{"compound": "the gas-phase ion-pair formation e⁻ + BCl2(NC4H8) → BCl2⁻ + NC4H8⁺ (rearranged) + e⁻", "system": "ligand: pyrrolidino", "method": "CCSD(T)//ωB97X-D3(BJ)", "remark": "not checked against measurements", "minimum energy thermochemically required for the reaction at 0 K [eV]": 9.23}
{"compound": "gas-phase dissociative ionization e⁻ + Nb(tBu)F4 → Nb(tBu)F3⁺ + F + 2 e⁻", "method": "r2SCAN-D4//ωB97X-D3(BJ)", "remark": "not checked against measurements", "minimum energy thermochemically required for the reaction at 0 K [eV]": 12.30}
{"compound": "gas-phase dissociative electron attachment e⁻ + BBr3(NHMe2) → BBr2(NHMe2) + Br⁻", "method": "B2GP-PLYP-D3(BJ)//ωB97X-D3(BJ)", "remark": "not checked against measurements", "minimum energy thermochemically required for the reaction at 0 K [eV]": 0.87}
{"compound": "dissociative electron ionisation of an isolated Ru(CO)3(OH2) molecule into Ru(CO)3⁺, neutral H2O and 2 outgoing electrons", "method": "CCSD(T)//ωB97X-D3(BJ)", "remark": "not checked against measurements; some of this molecule's thresholds have a large triples correction", "minimum energy thermochemically required for the reaction at 0 K [eV]": 8.52}